r²SCAN with semicore states run on amorphous InGaZnO4 (cooled at 3 K/ps), Ga atom (bonded to 4 O at 1.83 to 1.89 Å), defect-free, quenched sample 8 (remark: such values missed their lab check; a learned potential made the glass) finished: NQCC C_Q for Ga-71 = -21.2 MHz
rev-vdW-DF2 run on a 6-atom Cu cluster on α-cristobalite SiO2(101) with 4.9 single silanols per nm², lowest form found, unreacted with the surface (remark: the same calculation in r2SCAN+rVV10 missed its lab check; may include a change of the surface itself; a cluster changed between flat and heaped in this method; the flat form isn't level) finished: single-atom removal energy, referenced to an isolated adatom on the surface = 2.54 eV